Calculated properties

HgGeO3 in R-3c
functional: rSCAN
remark: doubtful: it includes the strain energy of another functional's geometry
E_f: -1.15 eV/atom

ordered Sn0.125Si0.875 in I-42m
functional: PET-MAD-S 1.6 (machine-learned potential)
volume per atom: 21.7 Å3/atom

SrCuAs in P-6m2
functional: r2SCAN meta-GGA
volume per atom: 22.4 Å3/atom

B11 TiAu
functional: PET-OMat-S (machine-learned potential)
lowest zone-centre optic mode frequency (negative when imaginary): 94.52 cm^-1

Lu in P63/mmc, +1% biaxial strain in the (11-20) plane
functional: PET-OMat-S (machine-learned potential)
E_strained − E_unstrained: 1.462 meV per atom
mean in-plane stress (negative in compression): 0.801 GPa

LaPdZn2Al in Imm2
functional: r2SCAN meta-GGA
θ_D from elastic constants: 222.4 K

Ba2CdB2O6 in C2/m
functional: PBEsol+D3(BJ)
calculated minimum vertical band gap: 3.350 eV

Rb2HgBr3Cl in Cm
functional: DFT-LDA
remark: doubtful: it includes the strain energy of another functional's geometry
E_f: -1.45 eV/atom

Cd2Cu in P4/mmm
functional: DFT (PBEsol)
product of resistivity and electron mean free path along the c direction: 10.66 10⁻¹⁶ Ω m²

Ga5N3O3 in Pmm2
functional: DFT (PBEsol)
bulk modulus K: 113 GPa

ordered Cd0.8Hg0.2S in I-4m2
functional: optB88-vdW
volume per atom: 26.0 Å3/atom

ordered Ba0.25Sr0.75O in Pm-3m, (001)-plane biaxial strain: +1%
functional: optB88-vdW
E_strained − E_unstrained: 2.081 meV per atom
mean in-plane stress (negative in compression): 1.713 GPa